## Cu2TeI6 (R-3)
HSE06+D3 results
calculated smallest direct gap: 2.127 eV

## ordered AlSb₀.₇₅As₀.₂₅ (No. 215)
revTPSS results
electron effective mass: 0.18 m_e